First-principles data

Compound; Space group; Functional; Calculated VBM–CBM gap [eV]
orthorhombic MnNa3As2; Ibam; HSE06 hybrid DFT; 0.00
trigonal Hg3GeSe2F6; P-3m1; HSE06 hybrid DFT; 3.75
rhombohedral PuCd2AgO6; R3; HSE06 hybrid DFT; 1.69
orthorhombic Sc6C2O; Pnnm; r2SCAN meta-GGA; 0.00